MgCuAu2 (space group P4/mmm) by r2SCAN meta-GGA => Cu-3d N(EF) per eV per Cu atom 0.11, Au-5d N(EF) per eV per Au atom 0.074
Ca4Au5Ga3 (space group Cm) by r2SCAN meta-GGA => Ca-3d N(EF) per eV per Ca atom 0.32, Au-5d N(EF) per eV per Au atom 0.069, Ga-4s N(EF) per eV per Ga atom 0.046, Ga-4p N(EF) per eV per Ga atom 0.69
HfNiIrSn (space group F-43m) by r2SCAN meta-GGA => Hf-5d N(EF) per eV per Hf atom 0.55, Ni-3d N(EF) per eV per Ni atom 0.96, Ir-5d N(EF) per eV per Ir atom 0.46, Sn-5s N(EF) per eV per Sn atom 0.038, Sn-5p N(EF) per eV per Sn atom 0.33
Sc12Co6Ge (space group Im-3) by r2SCAN meta-GGA => Sc-3d N(EF) per eV per Sc atom 0.38, Co-3d N(EF) per eV per Co atom 0.27, Ge-4s N(EF) per eV per Ge atom 0.004, Ge-4p N(EF) per eV per Ge atom 0.087
CuAuGa4 (space group P4/mmm) by r2SCAN meta-GGA => Cu-3d N(EF) per eV per Cu atom 0.083, Au-5d N(EF) per eV per Au atom 0.081, Ga-4s N(EF) per eV per Ga atom 0.083, Ga-4p N(EF) per eV per Ga atom 0.27
Eu5Cr2O12 (space group C2/m) by r2SCAN meta-GGA => Eu-5d N(EF) per eV per Eu atom 0.025, Eu-4f N(EF) per eV per Eu atom 0.42, Cr-3d N(EF) per eV per Cr atom 0.75, O-2p N(EF) per eV per O atom 0.10
Ba2Au3GaSn4 (space group P-4m2) by r2SCAN meta-GGA => Ba-5d N(EF) per eV per Ba atom 0.38, Au-5d N(EF) per eV per Au atom 0.11, Ga-4s N(EF) per eV per Ga atom 0.099, Ga-4p N(EF) per eV per Ga atom 0.22, Sn-5s N(EF) per eV per Sn atom 0.051, Sn-5p N(EF) per eV per Sn atom 0.49
NaFe2I8 (space group C2/m) by r2SCAN+U+rVV10 => Fe-3d N(EF) per eV per Fe atom 0.050, I-5p N(EF) per eV per I atom 0.42
LaPdPb (space group P-62m) by r2SCAN meta-GGA => La-5d N(EF) per eV per La atom 0.38, La-4f N(EF) per eV per La atom 0.040, Pd-4d N(EF) per eV per Pd atom 0.11, Pb-6s N(EF) per eV per Pb atom 0.033, Pb-6p N(EF) per eV per Pb atom 0.23
ScAu2Sn (space group Cmcm) by r2SCAN meta-GGA => Sc-3d N(EF) per eV per Sc atom 0.44, Au-5d N(EF) per eV per Au atom 0.043, Sn-5s N(EF) per eV per Sn atom 0.038, Sn-5p N(EF) per eV per Sn atom 0.29
NdPt4In (space group F-43m) by r2SCAN meta-GGA => Nd-5d N(EF) per eV per Nd atom 0.34, Pt-5d N(EF) per eV per Pt atom 0.43, In-5s N(EF) per eV per In atom 0.045, In-5p N(EF) per eV per In atom 0.60
CaLaCo (space group Cmcm) by r2SCAN meta-GGA => Ca-3d N(EF) per eV per Ca atom 0.63, La-5d N(EF) per eV per La atom 0.66, La-4f N(EF) per eV per La atom 0.054, Co-3d N(EF) per eV per Co atom 0.34